alpha-quartz silicon(IV) oxide (P3221), complex formed by a F interstitial and Sn replacing Si (F_i–Sn_Si), lowest-energy structure taken separately for each charge by r²SCAN (remark: the supercell may bias an open shell's anisotropy; not checked against measurements) => lowest eigenvalue of the elastic dipole tensor in charge state 0 (positive for lattice expansion) 3.5 eV, second-largest principal component of the elastic dipole tensor for charge state 0 (positive if the defect expands the lattice) 6.1 eV, largest principal value of the elastic dipole tensor in charge state 0 (positive for lattice expansion) 11.3 eV
MgZn3Se4 (P-43m), Ag replacing Mg (Ag_Mg), alloy with ordered site occupancies by r²SCAN with HSE06 band edges (remark: a further charge may be stable; this method missed its lab check) => highest stable charge state 0.00 e, minimum stable charge state -1 e
Ru(10-10) at a terrace loading of 4.4 F/nm², etch step *RuF4 + *F → RuF5(g) (the Ru is an adatom, and takes F from the terrace), surface unit cell of 0.92 nm² by r²SCAN+rVV10 (remark: not checked against measurements; its electronic state is in doubt; other bonds change too; r2SCAN+rVV10's magnetism here may be an artefact) => energy barrier 1.04 eV, activation energy of the reverse reaction, measured from the adsorbed products 0.88 eV
reaction Ni(dmap)2(g) + 5 AlH3(N(CH3)3)(g) → NiAl3(s) + 2 AlH2(dmap)(g) + 5 N(CH3)3(g) + 11/2 H2(g), dmap: 1-dimethylamino-2-propoxide by ωB97M-V with measured sublimation enthalpies and rev-vdW-DF2's formation energy of the solid (remark: this method missed its lab check) => heat of reaction at 298 K (ΔH) -3.70 eV
C–H bond cleavage in adsorbed 1,3-cyclohexadiene to give cyclo[CH2CHCHCHCHCH]* and H* on Cu(111), chd: 1,3-cyclohexadiene by harmonic transition-state theory on optB88-vdW//rev-vdW-DF2 (remark: the same calculation in rev-vdW-DF2 missed its lab check on barriers) => base-10 logarithm of the forward reaction rate constant in s⁻¹ at 200 °C 4.9, base-10 logarithm of the forward reaction rate constant in s⁻¹ at 300 °C 6.2, base-10 logarithm of the forward reaction rate constant in s⁻¹ at 400 °C 7.2, log10 of the reverse rate constant in s⁻¹ at 300 °C, per site at unit coverages 7.4, log10 of the reaction probability per gas-surface collision at 300 °C -3.8
pristine (11-20) facet of AlN, reaction B(C2H5)3(g) → B(C2H5)2* + C2H5* (dissociative adsorption; B(C2H5)2 goes to the N atom and C2H5 to the Al atom) at two bonded surface atoms (bare Al and bare N), 1.07 nm² surface cell by transition-state theory on r²SCAN+rVV10 (remark: this method missed its lab check on barriers) => log_10 k(1100 °C) for barrier crossing by the adsorbed reactant (k in s⁻¹) 11.3, log_10 k(1350 °C) for barrier crossing by the adsorbed reactant (k in s⁻¹) 11.6, log_10 k(1600 °C) for barrier crossing by the adsorbed reactant (k in s⁻¹) 11.8
wurtzite ZnO (P63mc), B on O's site, charge +3, B relaxed off the site, like an interstitial beside a vacancy, no free-carrier scattering, 1e20 defects/cm³ by r²SCAN + T-matrix and Boltzmann transport (remark: this method missed its lab check on dopants that give free carriers; the longest shear waves are probably too slow) => mode-averaged phonon scattering rate at 0.5 THz due solely to defect-induced mass disorder 7.5e-05 ns⁻¹, mode-averaged phonon scattering rate at 1 THz due solely to defect-induced mass disorder 0.0011 ns⁻¹
diamond cubic Si (Fd-3m), Te on Si's site, neutral by PBEsol (remark: rough, as its electronic state depends on the k-points; sensitive to a small gap between the defect's levels) => Te–Si stretching force constant for the 4 nearest Si neighbors 3.6 eV/Å²